compound & case & method & remark & ¹⁷O C_Q [MHz] & EFG tensor asymmetry \\
\hline
amorphous InGaZnO4 cooled from the melt at 3 K/ps & O atom (neighbours Ga at 1.82 Å (which has 4 O), Ga at 1.87 Å (3 O), In at 2.08 Å (5 O); 2.58 Å from the defect) at an O vacancy holding one H (charge -1; as H on metal; the missing O was bonded to 1 In and 2 Ga; nearest metals Ga at 1.6 Å, In at 1.6 Å, Ga at 2.2 Å, In at 3.1 Å and Ga at 3.6 Å) & LAK on r²SCAN geometries & such values missed their lab check; a learned potential made the glass; metals trap two of the electrons, and in HSE06 such forms are almost never as stable as charge +1 & 4.87 & 0.49 \\